{"formula": "low-cristobalite SiO2 (101) facet terminated by single silanols at 4.9/nm²", "case": "S atom (in a molecule with no bond to the surface; bonded to 2 C; accepting an H bond from O) of intact adsorbed Et2S, surface concentration Γ = 0.61 nm⁻²", "xc": "PBEsol ΔSCF on r2SCAN+rVV10 geometries", "remark": "its lab check passed, but had no case like this", "S 2p3/2 core-level binding energy (CLBE, from the surface's pre-adsorption vacuum level, aligned to one measured peak) [eV]": 168.58}
{"formula": "F-terminated amorphous HfO2 (6.7 F nm⁻²)", "case": "S atom (bonded to 2 H, and to Hf of the surface) of intact adsorbed H2S, surface concentration Γ = 0.84 nm⁻²", "xc": "r2SCAN ΔSCF on r2SCAN+rVV10 geometries", "remark": "its lab check passed, but had no case like this; one small patch, and a learned potential made the glass; the surface is metastable, as it has a lower form", "S 2p3/2 core-level binding energy (CLBE, from the surface's pre-adsorption vacuum level, aligned to one measured peak) [eV]": 170.44}